{"formula": "Mg2Cd2S3Se", "sg": "No. 65", "case": "+2% biaxial strain in the (010) plane", "xc": "DFT-PBE", "remark": "without LO-TO splitting", "maximum zone-center phonon frequency (no LO-TO splitting) [cm-1]": 274}
{"formula": "VCoSi", "sg": "No. 216", "xc": "DFT-PBEsol", "calculated density [g/cm3]": 5.900, "nearest-neighbor distance averaged over all atoms [Å]": 2.328, "a-axis lattice constant [Å]": 5.375, "avg. NN distance at the Co site (8 neighbors) [Å]": 2.328}
{"formula": "WMoTe4", "sg": "No. 8", "xc": "rev-vdW-DF2", "atomic volume [Å³/atom]": 26}
{"formula": "Sc5InN6", "sg": "No. 65", "case": "-1% biaxial strain in the (001) plane", "xc": "DFT-PBEsol", "atomic volume [Å³/atom]": 11}